rubidium aluminum phosphide Rb$_{3}$AlP$_{2}$ in #72 | r2SCAN+rVV10 | n(Rb 4p) per atom summed over filled states: 6.0 | normalized first moment of the occupied Rb 4p projected density of states about the VBM: -12.29 eV | n(Al 3p) per atom summed over filled states: 1.9 | n(P 3p) per atom summed over filled states: 4.5 | normalized first moment of the occupied P 3p projected density of states about the VBM: -1.47 eV
C$_{12}$H$_{14}$O$_{4}$Zn in #9 | r2SCAN+rVV10 | n(Zn 3d) per atom summed over filled states: 9.9 | normalized first moment of the occupied Zn 3d projected density of states about the VBM: -4.19 eV | n(H 1s) per atom summed over filled states: 0.8 | normalized first moment of the occupied H 1s projected density of states about the VBM: -4.19 eV | n(C 2p) per atom summed over filled states: 2.8 | normalized first moment of the occupied C 2p projected density of states about the VBM: -3.87 eV